At the rev-vdW-DF2 level, a layer of atomic N on the Al-terminated Al3Ta(110) surface (4.3 N atoms/nm²) (remark: this method missed its lab check on pure metals) shows a mean adsorption energy per N atom (N taken from gaseous NH3 minus 3/2 H2, negative if exothermic) of 0.00 eV.